Simulation summary

At the LDA level, Ag2NiSnS4 [Fmm2] shows a net spin moment of 0.00 Bohr magnetons per atom.